Simulation summary

Calculations on single sodium atom on free-standing graphene with a C monovacancy under a 6% biaxial tensile strain with r2SCAN+rVV10 (remark: this method missed its lab check; the saddle is unconfirmed) yield a saddle-point energy for passing through, measured from the free-atom limit of 0.47 eV, an energy change on moving one Na atom from the bulk to the transition state for crossing the sheet of 1.60 eV and a ΔETS for passing through the sheet (ref. adatom on pristine sheet) of 1.97 eV.

Calculations on isolated Cr atom on a suspended pristine InSe monolayer with HSE06+rVV10 on r2SCAN+rVV10 geometries (remark: the same calculation in r2SCAN+rVV10 missed its lab check; the top is a crossing of two electronic states) yield a saddle-point energy for passing through, measured from the free-atom limit of -0.56 eV.

With RPBE on r2SCAN+rVV10 geometries, we obtain for one Pb atom on free-standing graphene with a divacancy (remark: the same calculation in r2SCAN+rVV10 missed its lab check; the highest hop lies on one face, not in the crossing) a saddle-point energy for passing through, measured from the free-atom limit of -0.90 eV and a ΔETS for passing through the sheet (ref. adatom on pristine sheet) of -0.92 eV.

Calculations on a pristine free-standing h-BN monolayer with one Se atom on its surface with r2SCAN+rVV10 (remark: r2SCAN+rVV10 missed the one such barrier measured; bonds of the sheet break open) yield an E(TS) − E(sheet) − E(free atom) for passage through the sheet of 7.37 eV.

Calculations on W adatom on a free-standing InSe monolayer containing a single top-layer Se vacancy with RPBE on r2SCAN+rVV10 geometries (remark: the same calculation in r2SCAN+rVV10 missed its lab check; may not be converged; the highest hop lies on one face, not in the crossing) yield a saddle-point energy for passing through, measured from the free-atom limit of -2.13 eV and a ΔETS for passing through the sheet (ref. adatom on pristine sheet) of -1.20 eV.

Calculations on single tantalum adatom on suspended monolayer MoS2 (1H polytype) without defects with rev-vdW-DF2 on r2SCAN+rVV10 geometries (remark: the same calculation in r2SCAN+rVV10 missed its lab check) yield a saddle-point energy for passing through, measured from the free-atom limit of -1.30 eV.

Calculations on one Hf atom on free-standing pristine monolayer 1H-MoS2 with rev-vdW-DF2 on r2SCAN+rVV10 geometries (remark: the same calculation in r2SCAN+rVV10 missed its lab check) yield a saddle-point energy for passing through, measured from the free-atom limit of -0.21 eV.

Calculations on a single Pt atom adsorbed on a free-standing 1H-MoS2 monolayer containing one substitutional Re at one Mo site with r2SCAN+rVV10 (remark: this method missed its lab check; the top is a crossing of two electronic states) yield a saddle-point energy for passing through, measured from the free-atom limit of 0.48 eV, an energy change on moving one Pt atom from the bulk to the transition state for crossing the sheet of 6.59 eV and a ΔETS for passing through the sheet (ref. adatom on pristine sheet) of 3.59 eV.

Calculations on one Mo atom on free-standing monolayer 1T-PtSe2 with one Pt vacancy with r2SCAN+rVV10 (remark: this method missed its lab check) yield a saddle-point energy for passing through, measured from the free-atom limit of -2.86 eV, an energy change on moving one Mo atom from the bulk to the transition state for crossing the sheet of 3.13 eV and a ΔETS for passing through the sheet (ref. adatom on pristine sheet) of -1.25 eV.

With rev-vdW-DF2, we obtain for one Nb atom on free-standing monolayer 1H-TaS2 with two S vacancies, one in each face and as close as they can be (remark: the same calculation in r2SCAN+rVV10 missed its lab check) a saddle-point energy for passing through, measured from the free-atom limit of -4.29 eV, an energy change on moving one Nb atom from the bulk to the transition state for crossing the sheet of 3.06 eV and a ΔETS for passing through the sheet (ref. adatom on pristine sheet) of 2.59 eV.

With HSE06+rVV10 on r2SCAN+rVV10 geometries, we obtain for isolated Au atom on a suspended pristine InSe monolayer (remark: the same calculation in r2SCAN+rVV10 missed its lab check; may not be converged) a saddle-point energy for passing through, measured from the free-atom limit of -0.49 eV.

Calculations on single Ni atom on unsupported graphene with a six-carbon pore, one hexagon in size, whose 6 pore-edge atoms are substituted by O with rev-vdW-DF2 on r2SCAN+rVV10 geometries (remark: the same calculation in r2SCAN+rVV10 missed its lab check; the saddle is unconfirmed) yield a saddle-point energy for passing through, measured from the free-atom limit of -0.31 eV and a ΔETS for passing through the sheet (ref. adatom on pristine sheet) of 1.20 eV.

With HSE06+rVV10 on r2SCAN+rVV10 geometries, we obtain for K single atom on pristine 1T-phase ZrS2 monolayer, free-standing (remark: the same calculation in r2SCAN+rVV10 missed its lab check; may not be converged) a saddle-point energy for passing through, measured from the free-atom limit of 3.55 eV.

With HSE06-D3(BJ) on r2SCAN+rVV10 geometries, we obtain for defect-free freestanding graphene with one H atom on it (remark: r2SCAN+rVV10 missed the one such barrier measured; partly strain, at r2SCAN+rVV10's lattice constant) an E(TS) − E(sheet) − E(free atom) for passage through the sheet of 3.53 eV and an energy relative to ½ H2 (at the transition state for passing through) of 5.79 eV.

Calculations on a single Ni atom adsorbed on a free-standing 1H-MoS2 monolayer containing one substitutional Nb at one Mo site with HSE06+rVV10 on r2SCAN+rVV10 geometries (remark: the same calculation in r2SCAN+rVV10 missed its lab check; the path crosses beside the opening) yield a saddle-point energy for passing through, measured from the free-atom limit of 0.33 eV and a ΔETS for passing through the sheet (ref. adatom on pristine sheet) of 2.64 eV.

With RPBE on r2SCAN+rVV10 geometries, we obtain for single hafnium adatom on suspended monolayer WS2 (1H polytype) without defects (remark: the same calculation in r2SCAN+rVV10 missed its lab check) a saddle-point energy for passing through, measured from the free-atom limit of 2.24 eV.

With r2SCAN+rVV10, we obtain for one Zn atom on free-standing monolayer GaS with one S vacancy in the upper face (remark: this method missed its lab check; may not be converged) a saddle-point energy for passing through, measured from the free-atom limit of 1.17 eV, an energy change on moving one Zn atom from the bulk to the transition state for crossing the sheet of 2.86 eV and a ΔETS for passing through the sheet (ref. adatom on pristine sheet) of 1.29 eV.

With RPBE on r2SCAN+rVV10 geometries, we obtain for single Sr atom on free-standing ML 1T-SnS2 with a top-bottom S vacancy pair at the shortest possible separation (remark: the same calculation in r2SCAN+rVV10 missed its lab check; may not be converged) a saddle-point energy for passing through, measured from the free-atom limit of -2.10 eV and a ΔETS for passing through the sheet (ref. adatom on pristine sheet) of 1.01 eV.

Calculations on one Li atom on free-standing monolayer 1T-PtSe2 with one Pt vacancy with RPBE on r2SCAN+rVV10 geometries (remark: the same calculation in r2SCAN+rVV10 missed its lab check) yield a saddle-point energy for passing through, measured from the free-atom limit of -1.46 eV and a ΔETS for passing through the sheet (ref. adatom on pristine sheet) of 0.25 eV.

Calculations on single Re atom on suspended monolayer h-BN with a six-atom nanopore (one ring missing), 6 rim atoms each saturated by one H with r2SCAN+rVV10 (remark: this method missed its lab check; the path didn't fully converge; a second code binds it more weakly) yield a saddle-point energy for passing through, measured from the free-atom limit of -0.22 eV.

Calculations on one iridium atom on an unsupported hexagonal BN monolayer with a 21.8° tilt boundary of five- and seven-membered rings, with N-N bonds with RPBE on r2SCAN+rVV10 geometries (remark: the same calculation in r2SCAN+rVV10 missed its lab check; the highest hop lies on one face, not in the crossing) yield a saddle-point energy for passing through, measured from the free-atom limit of 0.08 eV and a ΔETS for passing through the sheet (ref. adatom on pristine sheet) of 0.32 eV.

Calculations on one In atom on free-standing monolayer 1H-WSe2 with two neighbouring empty Se columns with rev-vdW-DF2 on r2SCAN+rVV10 geometries (remark: the same calculation in r2SCAN+rVV10 missed its lab check; the highest hop lies on one face, not in the crossing) yield a saddle-point energy for passing through, measured from the free-atom limit of -1.13 eV and a ΔETS for passing through the sheet (ref. adatom on pristine sheet) of -0.42 eV.

Calculations on one Ir atom on freestanding graphene containing a 55-77 Stone-Wales defect with r2SCAN+rVV10 (remark: this method missed its lab check; the atom heals the defect; the highest hop lies on one face, not in the crossing) yield a saddle-point energy for passing through, measured from the free-atom limit of -0.45 eV, an energy change on moving one Ir atom from the bulk to the transition state for crossing the sheet of 7.14 eV and a ΔETS for passing through the sheet (ref. adatom on pristine sheet) of 0.74 eV.

With HSE06+rVV10 on r2SCAN+rVV10 geometries, we obtain for one Cs atom on free-standing pristine monolayer 1T-ZrS2 (remark: the same calculation in r2SCAN+rVV10 missed its lab check; may not be converged) a saddle-point energy for passing through, measured from the free-atom limit of 4.74 eV.